DFT results

α-CaF2, (Na(Ca) + F(i)) complex, q = 0, point group Cs by r2SCAN meta-GGA (remark: the structure may be metastable in r2SCAN; the structure changed as it relaxed) → bond length F-F (the shortest at the defect, 72-site cell, one k-point) 1.687 Å, mean distance from Na to 3 F neighbours (for the defect's Na, 72-site cell, one k-point) 2.201 Å, net spin moment 0 μB